crystal & space group & system & method & remark & result \\
\hline
RbLiHfTeO6 & R3, rhombohedral & - & r2SCAN+rVV10 & - & calculated band gap 3.37 eV \\
Mn4O5(OH)3 & P1, triclinic & - & r2SCAN+U & - & bulk modulus 162 GPa \\
CuCrTiO4 & C222_1, orthorhombic & - & r2SCAN+U & - & density 5.15 g/cm³; energy above competing phases 250 meV/atom \\
HfRu3 & Pm-3m, cubic & (221) slab & r2SCAN & - & work function 4.15 eV \\
AlVBO5 & P2_1/c, monoclinic & - & r2SCAN+U & - & calculated least direct gap 1.41 eV \\
Bi3AsTe3 & P2_1/m, monoclinic & - & r2SCAN+D4 & - & shear modulus 21 GPa; Young's modulus 52 GPa \\
calcium ferrite & R-3m, rhombohedral & - & r2SCAN & - & magnetisation with spins free to turn 0.00 T; net moment per magnetic atom with spins free to turn 0.00 μB \\
Sc2BiTe & Pbcm & (011) surface & r2SCAN & - & work function 3.55 eV \\
Ba3Mn4Zn3As4Te4 & I-4m2 & double counting: following, kelvin: 600 & r2SCAN+DMFT at 600 K & - & magnetic ions' share of the states at the poorer edge of the gap by DMFT, taken as 0 if there is no gap or a wide band sets it 12 % \\
Ga4Al10O17 & R-3m & - & r2SCAN & - & volume 10.4 Å³/atom \\
CdTi2Te4 & Fd-3m, cubic & - & r2SCAN & - & formation energy -0.73 eV/atom \\
BeCN2 & Pc & - & HSE06 & - & calculated least direct gap 3.48 eV \\
Mn2TeCl2 & P6_3/mmc, hexagonal & - & r2SCAN+rVV10 & - & volume 23.4 Å³/atom \\
MnAl3N4 & Cm, monoclinic & (112) slab & r2SCAN & may be polar & surface energy 2.06 J/m2 \\
Th2IrH3O2 & Immm, orthorhombic & - & r2SCAN+rVV10 & - & volume 12.3 Å³/atom \\
Mo3Mn & Pm-3n, cubic & (100) slab & r2SCAN & - & surface energy 2.93 J/m2 \\
MnIrB & Pmc2_1, orthorhombic & - & r2SCAN & - & calculated band gap 0.00 eV \\
Ti3SiO6 & Cmcm, orthorhombic & - & r2SCAN+U & - & largest atomic moment 0.96 μB; magnetisation 0.00 T; lead of parallel spins over the best other order -90.6 meV per magnetic atom \\
SrFe4Si2P2 & C2/m, monoclinic & - & r2SCAN & the magnetic order is undecided & largest atomic moment 2.81 μB; magnetisation 0.00 T; size of the spin polarisation at Fermi level 0.00 %; lead of parallel spins over the best other order -1 meV per magnetic atom \\
K4LiBi11Fe12O38 & F-43m, cubic & - & r2SCAN+rVV10 & - & gain of a non-collinear order over the lowest collinear one 8.5 meV per magnetic atom; gain of a non-collinear order with the crystal held 11.2 meV per magnetic atom; gain of a non-coplanar order over the lowest flat or collinear one 1.6 meV per magnetic atom; gain of the lowest order found, collinear or not, over the try's own 8.5 meV per magnetic atom; angle between the nearest spins that lie on no one line 120 °; net moment per magnetic atom with spins free to turn 0.00 μB \\
La12Co6Sn & Im-3, cubic & - & r2SCAN & the magnetic order is undecided & magnetic moment 0.03 μB/atom \\
ScVN2 & I4_1/amd, tetragonal & - & r2SCAN & - & volume 10.1 Å³/atom \\
Au2TaF3 & P2_1/m, monoclinic & spin-paired calculation & r2SCAN & - & formation energy -2.05 eV/atom \\
In3B4 & P-3m1, trigonal & - & r2SCAN & - & density 5.74 g/cm³; energy above competing phases 91 meV/atom; cohesive energy 4.47 eV/atom; states at Fermi level 0.18 per eV per atom \\
Rh2WO6 & P-31m, trigonal & - & r2SCANh & - & calculated least direct gap 1.05 eV; density 8.68 g/cm³; energy above competing phases 62 meV/atom \\
OsNbO4 & P-42_1m, tetragonal & - & r2SCAN & - & density 8.58 g/cm³; energy above competing phases 60 meV/atom; cohesive energy 6.34 eV/atom; states at Fermi level 0.10 per eV per atom \\
TiTaCr & Cmcm & - & r2SCAN & - & largest atomic moment 1.83 μB; magnetisation 0.01 T; size of the spin polarisation at Fermi level 33 %; lead of parallel spins over the best other order -56 meV per magnetic atom \\
Ca3Co3Fe2O12 & Pm, monoclinic & - & r2SCAN+U & - & formation energy -1.79 eV/atom \\
CrTi2O6 & P4_2/mnm, tetragonal & - & HSE06 & - & calculated band gap 1.66 eV \\
Zn2Ti3O8 & P2_1, monoclinic & - & r2SCAN & - & calculated band gap 3.89 eV \\
TmTe2 & P4/nmm & - & PBEsol & - & formation energy -1.13 eV/atom \\
B4CN4 & P-3m1 & - & HSE06 & - & calculated band gap 0.00 eV \\